First-principles data

gaseous In(acac)3 (name: tris(acetylacetonato)indium) was studied in G0W0@ωB97X-D3(BJ)//ωB97X-D3(BJ) (remark: not checked against measurements), where its binding energy of occupied level 26 (counted from the highest, with levels of like energy grouped) equals 24.5 eV and its binding energy of occupied level 27 (counted from the highest, with levels of like energy grouped) equals 31.2 eV.